Compound & Symmetry & System & Theory & Atomic volume [Å³ per atom] \\
\hline
rhombohedral NaZnSeH & R-3m & (11-20) in-plane biaxial strain of -1.5% & DFT-r2SCAN & 17.9 \\